Simulation summary

spinel MgRh$_{2}$O$_{4}$, p-type conduction / HSE06 + spin-orbit coupling / Seebeck coefficient (1e+18 cm⁻³ doping, 300 K): 759 μV K⁻¹ / Seebeck coefficient (1e+19 cm⁻³ doping, 300 K): 561 μV K⁻¹ / Seebeck coefficient (1e+20 cm⁻³ doping, 300 K): 364 μV K⁻¹ / Seebeck coefficient (1e+21 cm⁻³ doping, 300 K): 175 μV K⁻¹
Cu$_{2}$MgSiSe$_{2}$S$_{2}$ (C2), p-type conduction / HSE06 + spin-orbit coupling / Seebeck coefficient (1e+18 cm⁻³ doping, 300 K): 556 μV K⁻¹ / Seebeck coefficient (1e+19 cm⁻³ doping, 300 K): 362 μV K⁻¹ / Seebeck coefficient (1e+20 cm⁻³ doping, 300 K): 191 μV K⁻¹ / Seebeck coefficient (1e+21 cm⁻³ doping, 300 K): 93 μV K⁻¹
MgGaRhO$_{4}$ (Imma), p-type conduction / r²SCAN + spin-orbit coupling (remark: The undoped crystal's own electrons and holes change the coefficient by 10 μV/K or more up to 10¹⁸ per cm³ at 900 K, and the second set's often at heavier doping and lower temperature too. Those values hang on the gap, and on giving electrons and holes the same relaxation time. r2SCAN usually makes a gap too narrow. HSE06 gives these bands a gap of 2.60 eV) / Seebeck coefficient (1e+18 cm⁻³ doping, 300 K): 579 μV K⁻¹ / Seebeck coefficient (1e+19 cm⁻³ doping, 300 K): 382 μV K⁻¹ / Seebeck coefficient (1e+20 cm⁻³ doping, 300 K): 194 μV K⁻¹ / Seebeck coefficient (1e+21 cm⁻³ doping, 300 K): 59 μV K⁻¹
Cu$_{2}$CdGeTeSe$_{3}$ (Cm), p-type conduction / r²SCAN + spin-orbit coupling (remark: The undoped crystal's own electrons and holes change the coefficient by 10 μV/K or more up to 10¹⁸ per cm³ at 300 K, up to 10¹⁹ at 600 K and up to 10²⁰ at 900 K, and the second set's often at heavier doping and lower temperature too. Those values, of which some even have their sign reversed, hang on the gap, and on giving electrons and holes the same relaxation time. r2SCAN usually makes a gap too narrow. HSE06 gives these bands a gap of 0.72 eV) / Seebeck coefficient (1e+18 cm⁻³ doping, 300 K): 191 μV K⁻¹ / Seebeck coefficient (1e+19 cm⁻³ doping, 300 K): 253 μV K⁻¹ / Seebeck coefficient (1e+20 cm⁻³ doping, 300 K): 125 μV K⁻¹ / Seebeck coefficient (1e+21 cm⁻³ doping, 300 K): 57 μV K⁻¹
Ag$_{2}$MgTiSe$_{4}$ (I$\bar{4}$), p-type conduction / r²SCAN + spin-orbit coupling (remark: The undoped crystal's own electrons and holes change the coefficient by 10 μV/K or more up to 10¹⁸ per cm³ at 900 K, and the second set's often at heavier doping and lower temperature too. Those values hang on the gap, and on giving electrons and holes the same relaxation time. r2SCAN usually makes a gap too narrow. HSE06 gives these bands a gap of 2.02 eV) / Seebeck coefficient (1e+18 cm⁻³ doping, 300 K): 608 μV K⁻¹ / Seebeck coefficient (1e+19 cm⁻³ doping, 300 K): 411 μV K⁻¹ / Seebeck coefficient (1e+20 cm⁻³ doping, 300 K): 225 μV K⁻¹ / Seebeck coefficient (1e+21 cm⁻³ doping, 300 K): 85 μV K⁻¹
BaAl2O4 (Ama2), holes / HSE06 + spin-orbit coupling / Seebeck coefficient (1e+18 cm⁻³ doping, 300 K): 586 μV K⁻¹ / Seebeck coefficient (1e+19 cm⁻³ doping, 300 K): 388 μV K⁻¹ / Seebeck coefficient (1e+20 cm⁻³ doping, 300 K): 202 μV K⁻¹ / Seebeck coefficient (1e+21 cm⁻³ doping, 300 K): 82 μV K⁻¹
C$_{4}$H$_{12}$CaO$_{10}$ (P$\bar{1}$), electrons in the conduction band / r²SCAN + spin-orbit coupling (remark: The electrons are so heavy that they may hop rather than move in bands, which the calculation assumes) / Seebeck coefficient (1e+18 cm⁻³ doping, 300 K): -686 μV K⁻¹ / Seebeck coefficient (1e+19 cm⁻³ doping, 300 K): -488 μV K⁻¹ / Seebeck coefficient (1e+20 cm⁻³ doping, 300 K): -292 μV K⁻¹ / Seebeck coefficient (1e+21 cm⁻³ doping, 300 K): -108 μV K⁻¹
NaNdSe$_{2}$ (R$\bar{3}$m), electrons in the conduction band / HSE06 / Seebeck coefficient (1e+18 cm⁻³ doping, 300 K): -514 μV K⁻¹ / Seebeck coefficient (1e+19 cm⁻³ doping, 300 K): -317 μV K⁻¹ / Seebeck coefficient (1e+20 cm⁻³ doping, 300 K): -139 μV K⁻¹ / Seebeck coefficient (1e+21 cm⁻³ doping, 300 K): -37 μV K⁻¹
K$_{3}$Si(NO$_{3}$)F$_{6}$ (P6$_{3}$/mmc), p-type conduction / HSE06 + spin-orbit coupling (remark: The holes are so heavy that they may hop rather than move in bands, which the calculation assumes) / Seebeck coefficient (1e+18 cm⁻³ doping, 300 K): 694 μV K⁻¹ / Seebeck coefficient (1e+19 cm⁻³ doping, 300 K): 495 μV K⁻¹ / Seebeck coefficient (1e+20 cm⁻³ doping, 300 K): 297 μV K⁻¹ / Seebeck coefficient (1e+21 cm⁻³ doping, 300 K): 102 μV K⁻¹
Zn$_{5}$Te$_{4}$S (Imm2), electrons in the conduction band / r²SCAN + spin-orbit coupling / Seebeck coefficient (1e+18 cm⁻³ doping, 300 K): -249 μV K⁻¹ / Seebeck coefficient (1e+19 cm⁻³ doping, 300 K): -92 μV K⁻¹ / Seebeck coefficient (1e+20 cm⁻³ doping, 300 K): -29 μV K⁻¹
triclinic KZnB₃O₆ (P1̄, no. 2), electrons / HSE06 + spin-orbit coupling / Seebeck coefficient (1e+18 cm⁻³ doping, 300 K): -425 μV K⁻¹ / Seebeck coefficient (1e+19 cm⁻³ doping, 300 K): -232 μV K⁻¹ / Seebeck coefficient (1e+20 cm⁻³ doping, 300 K): -79 μV K⁻¹
MgCrO$_{4}$ (C2/m), p-type conduction / HSE06 + spin-orbit coupling (remark: The holes are so heavy that they may hop rather than move in bands, which the calculation assumes) / Seebeck coefficient (1e+18 cm⁻³ doping, 300 K): 763 μV K⁻¹ / Seebeck coefficient (1e+19 cm⁻³ doping, 300 K): 565 μV K⁻¹ / Seebeck coefficient (1e+20 cm⁻³ doping, 300 K): 366 μV K⁻¹ / Seebeck coefficient (1e+21 cm⁻³ doping, 300 K): 166 μV K⁻¹